DFT results

Task: estimate the HSE06 result for La substituting for Ca (next to 1 Ca, 12 Pt and 3 Sr) in SrCa3Pt8 (space group Cm) (1 in 9).
Answer: substitution energy E_sub -0.7 eV

Task: estimate the SevenNet-l3i5 (machine-learned potential) result for K substituting for Rb (8-fold site) in Rb3MgH5 (space group I4/mcm) (1 in 12).
Answer: substitution energy E_sub -0.1 eV

Task: estimate the BEEF-vdW result for a substitutional In impurity at the W site (site 2 of 2) in monoclinic tungsten trioxide (space group P21/c) (substituted fraction x = 1/8) (remark: doubtful: it includes the strain energy of another functional's geometry).
Answer: substitution energy E_sub 8.4 eV

Q: What does HSE06 give for Fe substituting for Cu (9-fold site) in Sc3Cu4Sn2 (space group P31m) (1 in 12) (remark: doubtful: it includes the strain energy of another functional's geometry)?
A: The substitution energy E_sub is 0.9 eV.

Q: What does HSE06 give for N substituting for B in Mg2Rh5AlB2 (space group P4/mbm) (1 in 8) (remark: doubtful: it includes the strain energy of another functional's geometry)?
A: The substitution energy E_sub is 3.0 eV.

Q: What does r²SCAN+D3(BJ) give for a substitutional O impurity at the N site in ScHfN2 (space group P63/mmc) (substituted fraction x = 1/16)?
A: The substitution energy E_sub is -1.7 eV.

Q: What does r²SCAN+rVV10 give for a substitutional Ni impurity at the Au site in AcAuAsH (space group P3m1) (substituted fraction x = 1/8) (remark: doubtful)?
A: The substitution energy E_sub is -0.5 eV.

Task: estimate the r²SCAN+SOC result for Ge substituting for Sn (8-fold site) in Y2Sc4Sn3O2 (space group I4/mmm) (1 in 9) (remark: doubtful: it includes the strain energy of another functional's geometry).
Answer: substitution energy E_sub -0.6 eV